{"formula": "bare TiN(100)", "case": "surface Ti atom (bonded to 5 N, and to C of the adsorbate; 0.1 Å above the adsorbate-free surface's top heavy atom) beside intact adsorbed CH3, coverage 0.86 per nm²", "xc": "r2SCAN ΔSCF on r2SCAN+rVV10 geometries", "remark": "its lab check passed, but had no case like this", "core-level Ti 2p3/2 binding-energy shift (relative to the substrate's own line) [eV]": 0.42, "initial-state part of the Ti 2p3/2 shift (relative to the substrate's own line) [eV]": 0.38, "final-state (screening) part of the Ti 2p3/2 shift (relative to the substrate's own line) [eV]": 0.04}
{"formula": "hydroxyl-covered anatase TiO2(001) with a terminal OH density of 4.7 × 10¹⁴ cm⁻²", "case": "Ti atom (in Br3Ti; bonded to 3 Br, and to 2 O of the surface) of the adsorbed product of the step O-H* + TiBr4 → O-TiBr3* + HBr, coverage 0.78 × 10¹⁴ cm⁻²", "xc": "HSE06 ΔSCF on r2SCAN+rVV10 geometries", "remark": "not checked against measurements; the real surface's full reconstruction is left out; the product may have lower forms; less sure for a transition metal in a compound", "core-level Ti 2p3/2 binding-energy shift (relative to Ti bonded to 4 Br in gaseous TiBr4) [eV]": -0.99}